Computed values

Within ωB97X-D3(BJ), the encounter complex for gas-phase conversion of Hf(C$_{2}$H$_{5}$)$_{2}$F$_{2}$ and Zn(C$_{2}$H$_{5}$)$_{2}$ into Hf(C$_{2}$H$_{5}$)$_{3}$F and Zn(C$_{2}$H$_{5}$)F by ligand exchange (singlet state) is found to have a hafnium–fluorine distance for the bond that the reaction cleaves of 1.97 Å, a Mayer bond order of the Hf–F bond broken in the reaction of 0.81, a zinc–carbon distance for the bond that the reaction cleaves of 2.01 Å, a Mayer bond order of the Zn–C bond broken in the reaction of 0.80, a separation of the hafnium and carbon atoms between which the reaction forms a bond of 2.66 Å and a Hf–C Mayer BO (bond made in the reaction) of 0.21.